Calculated properties

With r2SCAN meta-GGA, we obtain for LaMnNi2 (R-3m) a nearest neighbours (Mn–Ni) of 2.46 Å and a nearest neighbours (La–Ni) of 2.84 Å. Calculations on Cs4PbGe3Br12 (Im-3m) with r2SCAN+rVV10 yield a nearest neighbours (Ge–Br) of 2.69 Å, a nearest neighbours (Pb–Br) of 2.90 Å and a nearest neighbours (Cs–Br) of 3.96 Å. Calculations on CaPd4AuSn2 (R-3m) with r2SCAN meta-GGA yield a nearest neighbours (Pd–Au) of 2.70 Å, a nearest neighbours (Pd–Sn) of 2.79 Å and a nearest neighbours (Ca–Pd) of 2.92 Å. With r2SCAN meta-GGA, we obtain for Ag2Mg(CO3)2 (C2/m) a nearest neighbours (C–O) of 1.27 Å, a nearest neighbours (Mg–O) of 2.06 Å and a nearest neighbours (Ag–O) of 2.53 Å. With r2SCAN meta-GGA, we obtain for Sm4Mg7Ge6 (C2/m) a nearest neighbours (Mg–Ge) of 2.59 Å and a nearest neighbours (Sm–Ge) of 3.05 Å. With r2SCAN meta-GGA, we obtain for Dy2ReC2 (Pnma) a nearest neighbours (Re–C) of 1.91 Å and a nearest neighbours (Dy–C) of 2.49 Å. With r2SCAN meta-GGA, we obtain for HfZrZnAl (I-4m2) a nearest neighbours (Hf–Al) of 2.94 Å, a nearest neighbours (Hf–Zn) of 2.94 Å and a nearest neighbours (Zr–Zn) of 2.94 Å. With r2SCAN meta-GGA, we obtain for SrPd2InGe (P4/nmm) a nearest neighbours (Pd–Ge) of 2.50 Å, a nearest neighbours (Pd–In) of 2.78 Å and a nearest neighbours (Sr–Pd) of 3.36 Å. Calculations on Ag3O (P-31m) with r2SCAN meta-GGA yield a nearest neighbours (Ag–O) of 2.30 Å. Calculations on LaMgPt2Si2 (P-3m1) with r2SCAN meta-GGA yield a nearest neighbours (Pt–Si) of 2.46 Å, a nearest neighbours (Mg–Pt) of 2.80 Å and a nearest neighbours (La–Si) of 3.28 Å. With r2SCAN meta-GGA, we obtain for Ti5Nb3 (Pmm2) a nearest neighbours (Nb–Nb) of 2.80 Å and a nearest neighbours (Ti–Nb) of 2.80 Å. With r2SCAN meta-GGA, we obtain for HfGa (Pbcm) a nearest neighbours (Ga–Ga) of 2.61 Å and a nearest neighbours (Hf–Ga) of 2.69 Å. Calculations on C17H20F2N4O3S (P1) with r2SCAN+rVV10 yield a nearest neighbours (H–N) of 1.01 Å, a nearest neighbours (C–H) of 1.08 Å, a nearest neighbours (C–N) of 1.32 Å, a nearest neighbours (C–F) of 1.35 Å, a nearest neighbours (C–C) of 1.37 Å and a nearest neighbours (N–N) of 1.37 Å. Calculations on orthorhombic Ba(H2PO4)2 with r2SCAN meta-GGA yield a nearest neighbours (H–O) of 1.00 Å, a nearest neighbours (P–O) of 1.50 Å and a nearest neighbours (Ba–O) of 2.67 Å. Calculations on Y7Fe4C9 (C2/m) with r2SCAN meta-GGA yield a nearest neighbours (C–C) of 1.33 Å, a nearest neighbours (Fe–C) of 1.78 Å and a nearest neighbours (Y–C) of 2.44 Å. With r2SCAN meta-GGA, we obtain for Mg5NiCu4 (P4/mmm) a nearest neighbours (Mg–Ni) of 2.64 Å and a nearest neighbours (Mg–Cu) of 2.69 Å. Calculations on Ti4CrCo3 (P4/mmm) with r2SCAN meta-GGA yield a nearest neighbours (Ti–Co) of 2.57 Å and a nearest neighbours (Ti–Cr) of 2.63 Å. Calculations on Sc3Ru2Cu (Cmmm) with r2SCAN meta-GGA yield a nearest neighbours (Sc–Ru) of 2.74 Å and a nearest neighbours (Sc–Cu) of 2.78 Å. With r2SCAN+rVV10, we obtain for CuOsBr6 (C2/m) a nearest neighbours (Cu–Br) of 2.42 Å and a nearest neighbours (Os–Br) of 2.43 Å. With r2SCAN+rVV10, we obtain for CsAgZrSeS2 (P21/m) a nearest neighbours (Ag–S) of 2.50 Å, a nearest neighbours (Zr–S) of 2.60 Å, a nearest neighbours (Zr–Se) of 2.66 Å and a nearest neighbours (Cs–S) of 3.44 Å. With r2SCAN meta-GGA, we obtain for BiCuS (Pnma) a nearest neighbours (Cu–S) of 2.26 Å and a nearest neighbours (Bi–S) of 2.64 Å. Calculations on Pt2Te3S (C2/m) with r2SCAN+rVV10 yield a nearest neighbours (Pt–S) of 2.43 Å and a nearest neighbours (Pt–Te) of 2.65 Å. With r2SCAN meta-GGA, we obtain for LaScGe (P4/nmm) a nearest neighbours (Sc–Ge) of 2.88 Å and a nearest neighbours (La–Ge) of 3.28 Å. Calculations on CaPdAl11 (C2/m) with r2SCAN meta-GGA yield a nearest neighbours (Al–Al) of 2.60 Å, a nearest neighbours (Pd–Al) of 2.60 Å and a nearest neighbours (Ca–Al) of 3.30 Å.